Pb<sub>4</sub>CdSe<sub>3</sub>Te<sub>2</sub> (Cm)
functional: GFN1-xTB (tight binding)
volume: 27.4 Å³ per atom

Nb<sub>2</sub>CN (Imm2), biaxially strained by +1.5% in the (001) plane
functional: SevenNet-0 (machine-learned potential)
volume: 11.7 Å³ per atom